First-principles data

Calculations on a neutral Mg-on-Zn antisite in Mg5Zn (R32) (48-atom cell, Zn-rich) with r2SCAN yield a formation enthalpy of 0.01 eV.

Calculations on the (010) surface of Ca3Ga4Al2 (C2/m) (8.8 Å film) with LDA yield a density of electronic states g(E) within roughly 0.2 eV on either side of the Fermi level of 0.614 states/eV per atom.

With r2SCAN+SOC, we obtain for a neutral vacant Ca site (Va_{Ca}) (13-fold site) in Ca9Bi3N2 (P-3m1, trigonal) (28-atom simulation cell) (remark: doubtful: the average over energy may be far from the value at the Fermi level itself, and can even change the other way) a density of electronic states g(E) within roughly 0.4 eV on either side of the Fermi level of 0.128 states/eV per atom.

Calculations on the (010) surface of CuInS2 (Pnma) (9.5 Å film) with HSE06 yield an electron affinity of 4.42 eV. Measurements on CuInS2 (chalcopyrite, I-42d) find an electron affinity of 4.04 eV.

Calculations on the Rh5Cu (1 1 0) surface (C2/m, monoclinic) (10.2 Å slab) with MACE-MPA-0 (machine-learned potential) yield a specific surface energy of 2.37 J/m2.

Calculations on the NpCl3 (0001) surface (P6_3/m, hexagonal) (10.5 Å slab) with HSE06 yield an electron affinity of 2.66 eV.

Calculations on S substituting for As (site 1 of 5) in In2Al5P2As5 (R3m) (1 in 20) with HSE06 yield a calculated width of the largest electronic gap close to EF of 1.090 eV and a calculated E_LUMO − E_HOMO of 0.000 eV.

With LDA, we obtain for Al2Si2SO5 (Cm, monoclinic) a ΔE_mix vs. P-31m AlSiO3 and P-31m AlSiS3 of 61.80 meV/atom.

With HSE06, we obtain for a Sn-on-Al substitution (Sn_{Al}) in Rh6Al2B (Fm-3m, cubic) (substituted fraction x = 1/8) (remark: doubtful) a substitutional energy of 0.47 eV.

With optB88-vdW, we obtain for the (010) surface of Sr2ZnGeN (P21/m) (3.8 Å film) an electron affinity of 2.13 eV.

With r2SCAN, we obtain for GaAl7As8 (Pmm2, orthorhombic) a formation energy of -0.61 eV/atom.

Calculations on V substituting for Ti in a sheet of TiS2I2 (1 in 8) with HSE06 yield an electron affinity of 4.63 eV.